First-principles data

- 5-atom Re cluster on the bare NiAl(110) surface, lowest-energy non-flat-lying structure: r²SCAN+rVV10 (remark: the program warned about an electronic state) closest Re···Re contact within the cluster 2.42 angstrom, distance to the nearest surface Ni atom 2.41 angstrom, net Bader charge of the cluster -1.82 e, cluster net spin magnetic moment from Hirshfeld analysis 0.2 μB, cluster–support adhesion energy, E_adh (gas-phase cluster fixed in the adsorbed geometry as reference, positive for binding) 12.52 eV